Crystal  System  Functional  Remark  Result  observed
copper cluster (n = 4) on a bare alpha-phase Al2O3(0001) substrate  most stable configuration found, no reaction with the surface  rev-vdW-DF2  the same calculation in r2SCAN+rVV10 missed its lab check; the flat form isn't level  energy gain per atom on clustering of isolated adatoms (positive if clustering is favourable) 1.26 eV; reaction energy for cluster(N) → cluster(N−1) + isolated adatom, all adsorbed 1.81 eV; formation energy per metal atom (reference: bulk metal) 1.27 eV; binding energy per atom relative to free atoms (positive = bound) 2.33 eV; reaction energy for dissociation into adsorbed fragments of 2 and 2 atoms 0.84 eV  -
surface reaction Cu(CH3CH(CH3)NC(CH3)NC(CH3)CH3)_ads → Cu_ads + CH3CH(CH3)NC(CH3)NC(CH3)CH3_ads on Cu(111)  -  RPBE//rev-vdW-DF2  this method puts whole depositions too far uphill  reaction energy at infinite separation of the adsorbed species 1.87 eV  -
diamond-cubic Ge  sulfur substitutional (S_{Ge}), N↑ − N↓ equivalent to 1 μB at q = +1 and 0 μB at q = 0  HISS  it has rearranged away from the named sites; this method missed its lab check  trap level Et − Ev (1+/0) 0.57 eV; trap depth Ec − Et (1+/0) 0.49 eV  Ge (Fd-3m): defect level below the conduction band = 0.3 eV (for S, donor (+/0), substitutional)
hydrogenated amorphous silicon nitride (a-SiN:H, 20 at.% H, Si44N62H26 supercell)  one H2O molecule  r²SCAN on r²SCAN+rVV10 geometries  not checked against measurements; the glass is a bond-switching model; for the intact gas, which may also react with the glass  solution energy at the most stable site (relative to the free gas, negative if bound, median of 5 cells) -0.50 eV  -
Si vacancy with added 2 H near the interface of Si3N4 on Si(001)  3.8 Å from interface 1 on the Si side  TASK  one site in one model; shallow levels aren't counted  stable defect charge at EF − EV = 0, with EV that of Si 1 e; defect charge state with the Fermi level at the Si conduction band edge -1 e  -
SiC adsorbed on Ru(10-15)  -  r²SCAN+rVV10//rev-vdW-DF2  the same calculation in rev-vdW-DF2 missed its lab check  formation energy referenced to gas-phase CH4, SiH4 and H2 -0.25 eV  -
wurtzite AlN doped with 25% Sc on the cation sites  (0001) film, 0% biaxial strain, one Al36Sc12N48 SQS  r²SCAN+rVV10  not checked against measurements  piezoelectrically stiffened longitudinal sound velocity along the c axis 9.38 km/s  -
α-cristobalite SiO2(101) with 4.9 single silanols per nm²  reaction O-HfBr3* + H2S → O-HfBr2(SH)* + HBr (co-reactant's ligand exchange; following O-H* + HfBr4 → O-HfBr3* + HBr; the grafted Hf is bonded to one O and one OH of the surface), 1.63 nm² cell  r²SCAN+rVV10  not checked against measurements  adsorption energy before reaction (negative if bound) -0.52 eV; energy of the separated products relative to the separated reactants 0.68 eV; energy change from the separated reactants to the separated products, at the energetically preferred site found 0.60 eV; reaction energy from separated reactants to adsorbed products, before desorption 0.32 eV; desorption energy of the gaseous product 0.36 eV  -
Si(100)-2×1 with the dangling bond of every dimer atom saturated by one Cl  etch step (*Si)2(*SiCl)SiCl + CF2(g) → (*Si)(*SiCl)SiCl-CF2-*Si (CF2 inserting into the Si-Si back bond), 1.18 nm² surface cell  RPBE//r²SCAN+rVV10  r2SCAN+rVV10 missed its lab check on barriers  ΔE‡ relative to the adsorbed reactants 1.12 eV; energy of the transition state with respect to the infinitely separated reactants 1.18 eV; backward barrier 1.51 eV; overall activation energy (maximum energy increase from any state to any subsequent state) 1.18 eV  -
Cl/NH-terminated β-Si3N4(0001) (6.0 Cl/nm², 6.0 NH/nm²)  etch step (*N)2(*NH)SiCl + HF(g) + HF(g) → (*N)2(*NH)SiF + HCl(g) + HF(g) (HF replacing Cl, with a second HF as the proton's relay), 1.50 nm² surface cell  r²SCAN+rVV10  one edge is a state of the slab's back  E_HOMO − E_vac of the slab before reaction -6.42 eV; energy of the lowest unoccupied state of the initial slab, referenced to vacuum -1.85 eV; vacuum-aligned highest occupied level of the product slab, free of gaseous products -6.41 eV  -
amorphous In-Ga-Zn oxide (In:Ga:Zn = 2:1:3)  O atom (bonded to 4 In at 2.13 to 2.25 Å), defect-free, quenched sample 1  LAK on r²SCAN geometries  such values missed their lab check; a learned potential made the glass  electric quadrupole coupling constant C_Q of the O-17 nucleus -1.62 MHz  -
Al3Sc(111)/SiO2(0001) coincidence interface (α-quartz, O-terminated), Mn on Sc site  solute substitution for Sc at a distance of 1.1 Å from the interface plane, one solute per 0.87 nm², 3:4 surface-cell coincidence, 30° rotation, strain on SiO2 1.7% and 1.7%  r²SCAN  not checked against measurements; an idealized interface, with no sites tried inside the SiO2; the partner has distorted; a lower structure may exist  bulk-to-segregation-site energy difference for the solute, substitutional in bulk Al3Sc as reference (negative = exothermic segregation) 0.01 eV  -
reaction between adsorbed SiH4 and one chlorine adatom yielding surface-bound SiH3 and HCl on the Si-terminated (011) face of PtSi (axes chosen so that b < a < c)  -  r²SCAN+rVV10//rev-vdW-DF2  the same calculation in rev-vdW-DF2 missed its lab check; a lower path, on which other bonds change too, may exist  transition-state energy relative to the separately adsorbed reactants 1.39 eV  -
Hf(NMe2)4 adsorbed on 4H-SiC(0001), with one OH on each top Si atom  non-dissociative adsorption, θ = 1.02 nm⁻²  r²SCAN+rVV10  not checked against measurements; an idealized termination; at best metastable, as a reacted form is lower in r2SCAN+rVV10  adsorption energy (negative if bound) -0.90 eV  -
amorphous In-Ga-O with In:Ga = 1:5  O vacancy holding one H (charge 0; as H on metal; the missing O was bonded to 3 Ga; nearest metals Ga at 1.9 Å, Ga at 1.9 Å, Ga at 2.0 Å, Ga at 3.1 Å and Ga at 3.6 Å)  LAK on r²SCAN geometries  not checked against measurements; a learned potential made the glass; this form is never the stable one in HSE06  standard deviation σ of the entire In, Ga and H hyperfine pattern in ESR 163.8 mT; rms EPR linewidth ΔB_rms (whole pattern, In, Ga and H hyperfine structure, top-contributing nucleus left out) 8.1 mT; spin PR (fraction of the ~180-atom supercell) 0.019  -
surface decomposition of SiH2CH3* to SiHCH3* + H* on the Si termination of NbSi2(10-12)  -  optB88-vdW//rev-vdW-DF2  the same calculation in rev-vdW-DF2 missed its lab check; further bonds break past the saddle  reaction barrier measured from the adsorbed reactant 0.08 eV  -